First-principles data

At the r²SCAN level, a Ga atom (bonded to 5 O at 1.89 to 1.95 Å) in low-density amorphous InGaZnO4 (5.53 g/cm³) (defect-free, quenched sample 7) (remark: such values missed their lab check; a learned potential made the glass) shows a ⁷¹Ga NMR quadrupolar coupling parameter C_Q of 7.7 MHz and a η (EFG) of 0.62.